Crystal; Space group; System; Functional; Remark; D(E) averaged from about 0.4 eV below to about 0.4 eV above EF [states/eV per atom]
rhombohedral Mo₆CaS₈; R3̄; +1.6% uniaxial strain parallel to [0001]; PBEsol; doubtful; 0.454